the aqueous cleavage of the Si-N bond of Si(CH3)2(NH2)-NHSiH3 (a cluster model of SiCN) by H2PO4⁻, 3 further explicit waters, etchant at 1 mol/L, associative path by LC-ωPBE-D3(BJ)/SMD//B3LYP-D4 (remark: this method missed its lab check; the change with temperature is unreliable; ωB97M-V's Si-N barriers are far below those from measured etch rates) => log10 of the Eyring rate constant per bond (s⁻¹) at 80 °C and 1 M etchant 5.5, log10 of the Eyring rate constant per bond (s⁻¹) at 160 °C and 1 M etchant 5.1